First-principles data

We ran DFT (PBEsol) on Cu replacing W at the coincidence heterointerface of the tetragonal polymorph of WSi2, (110) face, and the Ti-terminated (111) face of TiN (1 solute per 0.71 nm², 4:9 surface unit cell match, twist angle 0.2°, TiN strain 1.2% and 0.4%) (remark: the same calculation in r2SCAN missed its lab check; an idealized interface, with no sites tried inside the TiN; the conductor would break within itself first) and found that its Rice-Wang change in work of separation per solute atom, solute on the TiN fracture surface (negative if embrittling) is 0.75 eV.
We ran rev-vdW-DF2 on the band of the wag of CH2 bonded to two C (one mode per cell) at the reacting site after the step O-H* + Si(nPr)(OMe)3 → O-Si(nPr)(OMe)2* + MeOH on a-SiO2 (4.1 OH/nm²) (1.5 nm² surface cell) (remark: such values missed their lab check in r2SCAN+rVV10; one small patch, and a learned potential made the glass; the product may have lower forms) and found that its band position (harmonic approximation) is 1326 cm⁻¹.
We ran B2GP-PLYP-D3(BJ)//ωB97X-D3(BJ) on dissociative electron attachment to gas-phase GeH2I2 yielding GeHI2⁻ + H (remark: not checked against measurements) and found that its reaction threshold energy from thermochemistry at 0 K is -0.01 eV.
When polar Pca2₁ HfO2 containing Ni on 6.25% of cation sites together with compensating O-site vacancies on 3.12% of O sites (zero stress, single Hf30Ni2O62 SQS, single domain, axis 1 ∥ long axis, axis 3 ∥ P (fluorite reference)) is calculated with r2SCAN+rVV10 (remark: not checked against measurements), the stiffness coefficient C11 is 373 GPa, the stiffness coefficient C22 is 388 GPa, the stiffness coefficient C33 is 401 GPa, the stiffness coefficient C23 is 135 GPa, the stiffness coefficient C13 is 118 GPa and the stiffness coefficient C12 is 149 GPa.
We ran ωB97M-V//ωB97X-D3(BJ) on the AlI2 + Br⁺ + 2e⁻ channel in the electron ionization of gas-phase AlBrI2 (remark: not checked against measurements) and found that its reaction threshold energy from thermochemistry at 0 K is 15.81 eV.
We ran ωB97M-V//ωB97X-D3(BJ) on the fragmentation of an isolated C3F6 molecule into C2F3⁻ and CF3 upon electron attachment (parent molecule: hexafluoropropene) (remark: not checked against measurements) and found that its reaction threshold energy from thermochemistry at 0 K is 2.36 eV.
When the initial uptake of tetrakis(dimethylamido)hafnium after the inhibitor trimethoxy(propyl)silane (100 Pa; a full layer wherever it stays) on pristine W(110) compared to a-Ta2O5 with a surface OH density of 4.7 per nm² (precursor supplied at 10 Pa) is calculated with transition-state theory on r2SCAN+rVV10 (no better than guessing on published processes) (remark: this method missed its lab check on sticking probabilities; first steps on ideal surfaces, not a film's selectivity; one patch of a glass that a learned potential made; the slab has a lower form; this approach missed its lab check on selectivity; uptake on Ta2O5 may be too high), the log10(R_W(110)/R_Ta2O5) for uptake at 150 °C is -15.6.
When the reaction 3/2 MoSi2(s) + MoO2Cl2(g) → 1/2 Mo5Si3(s) + SiO2(s) + 1/2 SiCl4(g) is calculated with optB88-vdW//rev-vdW-DF2 (remark: this method missed its lab check, putting depositions too far uphill), the ΔEel for the reaction is -4.54 eV, the ΔG_rxn (200 °C, each gas at 1 bar) is -3.86 eV, the ΔG_rxn (300 °C, each gas at 1 bar) is -3.73 eV and the ΔG_rxn (400 °C, each gas at 1 bar) is -3.61 eV.
When the reaction B2H6(g) → BH3* + BH3(g) (dissociative adsorption) at the two atoms of one dimer (bare Si and bare Si) on Si0.75Ge0.25(001)-(2×1) with H background coverage around the reaction site, fully strained to Si (−1.0%) (2.36 nm² supercell) is calculated with RPBE//r2SCAN+rVV10 (remark: not checked against measurements; one random arrangement of the alloy), the E_ads before reaction (negative = bound) is 0.24 eV and the reaction energy after desorption of the gaseous product, relative to the separated reactants is 0.22 eV.
When a vacuum-separated ZrO2 (110) slab containing 12 cation layers and constructed from the monoclinic structure (space group P21/c) (zero adsorbate coverage) is calculated with r2SCAN+rVV10 (remark: not checked against measurements), the mean bond length of surface oxygen with 2 cation neighbours is 1.99 Å, the mean Bader charge of 2-coordinate oxygen at the surface is -1.25 e, the mean bond length of surface oxygen with 3 cation neighbours is 2.12 Å and the mean Bader charge of 3-coordinate oxygen at the surface is -1.32 e.
When the SiFClI + F⁺ + 2e⁻ channel in the electron ionization of gas-phase SiF2ClI is calculated with B2GP-PLYP-D3(BJ)//ωB97X-D3(BJ) (remark: not checked against measurements), the reaction threshold energy from thermochemistry at 0 K is 23.89 eV.
We ran CCSD(T)//ωB97X-D3(BJ) on the gas-phase dissociative electron attachment e⁻ + ZrMeCl → ZrCl + CH3⁻ (remark: not checked against measurements; a ground state's spin is unsure) and found that its reaction threshold energy from thermochemistry at 0 K is 3.12 eV.
When a surface Mo atom (bonded to H and 10 Mo, and to C and Si of the adsorbate; 0.1 Å above the adsorbate-free surface's top heavy atom; one of 2 alike) beside the adsorbed product of the step SiMe3(NMe2) → SiMe3* + NMe2* on pristine Mo(110) (adsorbed at an areal density of 0.89/nm²) is calculated with r2SCAN+rVV10 (remark: the product may have lower forms), the bond length d(Mo-H) is 2.13 Å, the smallest bonded Mo–Mo distance is 2.72 Å, the longest Mo-Mo bond distance is 3.18 Å, the d(Mo–C_ads) is 2.65 Å and the d(Mo–Si_ads) is 2.77 Å.
When O on N's site next to a vacancy of N in wurtzite AlN in P63mc (in its lowest form at each charge) is calculated with hybrid DFT (HSE06) (remark: the pair may not be bound; not checked against measurements), the algebraically smallest eigenvalue of Pij, the elastic dipole tensor, in the +2 charge state with EF at the valence-band edge (positive if the crystal expands) is -7.8 eV, the middle of the three eigenvalues of the elastic dipole P, charge state q = +2, Fermi level pinned at the VBM, P > 0 for expansion is -6.4 eV and the largest principal value of the elastic dipole tensor in charge state +2 with the Fermi level at the VBM (positive for lattice expansion) is 9.2 eV.
We ran optB88-vdW//rev-vdW-DF2 on the reaction NH* + O* → OH* + N* on Rh(111) (remark: the same calculation in rev-vdW-DF2 missed its lab check) and found that its activation energy relative to the separately adsorbed reactants is 1.60 eV.
We ran optB88-vdW//rev-vdW-DF2 on Ni(cyclo[CCHCHCHCH])(CH2CHCH2) on Ni(111) (remark: the same calculation in rev-vdW-DF2 missed its lab check) and found that its reaction energy of formation from solid nickel, gaseous CH4 and gaseous H2 is 7.56 eV.
We ran PBE0-D3(BJ)//ωB97X-D3(BJ) on the TaClI4···AlCl2I product complex formed by gas-phase ligand exchange between TaI5 and AlCl3 (spin multiplicity 1) (remark: not checked against measurements) and found that its enthalpy change from the free reactants at 298 K is -100.7 kJ mol⁻¹.
When a single Si vacancy in the near-interface region of Si3N4 on (001)-oriented Si (4-fold Si-coordinated site in Si, 9.3 Å away from interface 2, EF = EV(Si), μ from elemental Si) is calculated with DFT (r2SCAN) (remark: one site in one model; a nearby site is lower; a lower state of another sort isn't counted; not checked against measurements), the formation energy, charge state +2 is 4.09 eV, the formation energy, charge state +1 is 3.94 eV and the formation energy, charge state 0 is 3.95 eV.
When interstitial Au (Au_i) diffusion in cubic TaC in Fm-3m, no. 225 is calculated with DFT (r2SCAN), the Bader charge of Au in the lowest-energy configuration is -0.96 e, the local magnetic moment on Au in the most stable configuration is 0.0 μ_B, the defect relaxation volume in the ground state is 26.1 Å³, the minimum Au-C distance in the ground state is 2.10 Å and the minimum Au-Ta distance in the ground state is 2.51 Å.
When interstitial H at the double Shockley stacking fault (6,2) on (0001) in SiC in P63mc (4H polytype, Zhdanov numbers counted towards the Si face, charge +1, relative to its lowest site in the bulk on the polar fault's lower-energy side) is calculated with HSE06 on r2SCAN geometries (VASP) (remark: not checked against measurements; a relaxation didn't converge; uncertain by about 0.01 eV from the potential step across the fault), the site energy at 2.2 Å from the fault center toward the anion face, next to 1 C is 0.077 eV and the site energy at 4.8 Å from the fault center toward the anion face, next to 1 C is 0.001 eV.
We ran DFT (r2SCAN) on a-In-Ga-Zn-O (In:Ga:Zn = 2:2:1) containing an H_i defect (two H–In bonds (1.82 Å, 2.06 Å), first O neighbour of H at 2.54 Å, defect in the -1 charge state) (remark: a learned potential made the glass; this method's wavenumbers just missed their lab check) and found that its highest harmonic vibrational frequency of H is 1458 cm⁻¹ and its Bader charge of the hydrogen atom is -0.40 e.
When defect complex of Ge_Zn and H near the interface of amorphous Al2O3 on amorphous InGaZn4O7 (2.3 Å deep in a-InGaZn4O7, measured from interface 1) is calculated with TASK (remark: one site in one model; shallow levels aren't counted; includes a wider rearrangement of the stack; its depth differs with its charge), the q(EF = E_VBM), a-InGaZn4O7 is 3 e and the stable charge state at the CBM of amorphous InGaZn4O7 is 1 e.
We ran DD-PBE0 + transition-state theory with r2SCAN prefactors on an O vacancy holding two H in amorphous In2O3 (mean over sites) (remark: a learned potential made the glass; not checked against measurements; in r2SCAN it would probably ionise first at some sites) and found that its log10(Γ/s⁻¹) of the minimum-barrier 2 H(metal) → H(metal) + hydroxyl transition, q = 0, T = 100 °C is -2.0, its log10(Γ/s⁻¹) of the minimum-barrier 2 H(metal) → H(metal) + hydroxyl transition, q = 0, T = 250 °C is 2.3 and its log10(Γ/s⁻¹) of the minimum-barrier 2 H(metal) → H(metal) + hydroxyl transition, q = 0, T = 400 °C is 4.8.
We ran B2GP-PLYP-D3(BJ)//ωB97X-D3(BJ) on the gas-phase dissociative ionization e⁻ + WF2Cl → WF2 + Cl⁺ + 2 e⁻ (remark: not checked against measurements; a ground state's spin is unsure) and found that its reaction threshold energy from thermochemistry at 0 K is 16.82 eV.
We ran DFT (PBEsol) on a (110) superlattice of rutile TiO2 and SnO2 (2 and 1 cation planes in turn, stress-free, space group P2/m, the ideal rutile cell's axes a ≤ b) (remark: not checked against measurements; the rutile cell can't hold a distortion that may lower it) and found that its unit-cell edge length a is 4.677 Å, its cell parameter along the b axis is 4.687 Å, its cell length c is 3.034 Å, its Vf.u. is 33.25 Å³ and its maximum deviation of the cell angles from 90° is 1.2 degrees.
When alpha-MoSi2 in I4/mmm, no. 139 is calculated with RPBE + Boltzmann transport (remark: the same calculation in r2SCAN missed its lab check), the a-axis phonon-limited resistivity at 673 K is 53.2 micro-ohm cm, the electron-phonon resistivity at 673 K along [001] is 34.8 micro-ohm cm and the directionally averaged electron-phonon resistivity at 673 K is 45.2 micro-ohm cm.
When the reaction O-H* + HfI4 → O-HfI3* + HI (first ligand exchange) on hydroxylated monoclinic HfO2(-111), with 2.3 terminal OH and 2.3 bridging OH per nm² (1.31 nm² cell) is calculated with r2SCAN+rVV10 (remark: not checked against measurements), the reaction energy after desorption of the gaseous product, relative to the separated reactants is -1.57 eV, the reaction energy for the lowest-energy site found, between separated reactants and separated products is -2.18 eV, the pre-desorption reaction energy, from separated reactants to adsorbed products is -2.29 eV and the desorption energy of the gaseous product is 0.72 eV.
When a C atom (bonded to 3 H and Al; one of 2 alike) of intact adsorbed AlMe3 on pristine CoSi2(111) terminated by a complete Si–Co–Si triple layer (adsorbed at an areal density of 0.91/nm²) is calculated with RPBE ΔSCF on r2SCAN+rVV10 geometries (remark: not checked against measurements; at best metastable, as a reacted form is lower), the shift in C 1s binding energy from that of C bonded to 3 H and Al in gaseous trimethylaluminum (TMA), after adding the surface's pre-adsorption work function is -1.48 eV.
We ran scalar-relativistic r2SCAN on an isolated neutral H–Lu atom pair (sign convention: + for a positive Lu end, state: lowest found) and found that its dipole moment at R = 0.3 Å is 0.18 D, its dipole moment at R = 0.35 Å is 0.18 D, its dipole moment at R = 0.4 Å is 0.20 D, its dipole moment at R = 0.45 Å is 0.24 D, its dipole moment at R = 0.5 Å is 0.31 D and its dipole moment at R = 0.6 Å is 0.23 D.
When the first intermediate in the aqueous cleavage of the Si-O bond of Si(NHSiH3)(OSiH3)(OH)-OSiH3 (a cluster model of silicon oxynitride) by water (3 further explicit waters, in pure water, associative path; at this point: adduct) is calculated with B3LYP-D4/C-PCM, the distance between the central Si and the leaving O is 1.661 Å.
When the loss of one H atom from adsorbed CH2CH to the Al/Ni-terminated NiAl(110) surface, leaving CH2C* and H* is calculated with r2SCAN+rVV10//rev-vdW-DF2 (remark: not checked against measurements), the reaction energy E_rxn, non-interacting separate adsorbates is -0.11 eV.
We ran r2SCAN+rVV10 on the etch reaction SnF4(s) + 3 CH4(g) → SnF(CH3)3(g) + 3 HF(g) of bulk SnF4 in I4/mmm and found that its overall ΔE per removed atom is 4.28 eV.